[r²SCAN+rVV10] Na4Mg2Sn6B9N9Se16 (P3m1): mass density = 4.41 g/cc, E_hull (compound itself excluded from the hull) = 43 meV/atom, E_coh = 4.74 eV/atom
[DFT-r2SCAN] IrSi2 (Fm-3m): mass density = 9.02 g/cc, E_hull (compound itself excluded from the hull) = 58 meV/atom, E_coh = 6.01 eV/atom, density of states at the Fermi level = 0.31 per eV per atom
[DFT-PBEsol] Ti6TlB11 (R-3m): mass density = 5.98 g/cc, E_hull (compound itself excluded from the hull) = 21 meV/atom, density of states at the Fermi level = 0.21 per eV per atom
[DFT-r2SCAN] B20 osmium monosilicide: mass density = 13.46 g/cc, E_coh = 6.73 eV/atom [experimental value: density = 13.71 g/cm³ (FeSi type)]
[r²SCAN+rVV10] In3Te2Se (I4/mmm): mass density = 6.68 g/cc, E_hull (compound itself excluded from the hull) = 76 meV/atom, E_coh = 3.04 eV/atom, density of states at the Fermi level = 0.47 per eV per atom
[DFT-r2SCAN] Sc6As5Te (C2/m): mass density = 5.02 g/cc, E_hull (compound itself excluded from the hull) = 14 meV/atom, E_coh = 4.97 eV/atom, density of states at the Fermi level = 0.20 per eV per atom
[r²SCANh] NaCl-type ThGe: mass density = 8.97 g/cc, E_hull (compound itself excluded from the hull) = -164 meV/atom [experimental value: density = 9.17 g/cm³ (theoretical)]
[DFT-r2SCAN] MoAlSi (Fdd2): mass density = 5.89 g/cc, E_hull (compound itself excluded from the hull) = 29 meV/atom, E_coh = 5.02 eV/atom, density of states at the Fermi level = 0.54 per eV per atom